{"formula": "La4ON2", "sg": "R-3m", "xc": "r2SCAN+rVV10", "electronic density of states at the Fermi level N(EF) [per eV per atom]": 0.37}
{"formula": "LaPt₂SnSi", "sg": "P4/nmm", "xc": "r2SCAN", "electronic density of states at the Fermi level N(EF) [per eV per atom]": 0.54}
{"formula": "SrRh₄P₂", "sg": "P4₂/mnm", "xc": "r2SCAN", "electronic density of states at the Fermi level N(EF) [per eV per atom]": 0.48}
{"formula": "Y2Cu4SnGe3", "sg": "P-4m2", "xc": "r2SCAN", "electronic density of states at the Fermi level N(EF) [per eV per atom]": 0.33}
{"formula": "YMo2Fe2", "sg": "I4/mmm", "xc": "r2SCAN", "electronic density of states at the Fermi level N(EF) [per eV per atom]": 0.78}
{"formula": "LiCo₂Cl₆", "sg": "C2/c", "xc": "r2SCAN+U+rVV10", "electronic density of states at the Fermi level N(EF) [per eV per atom]": 0.40}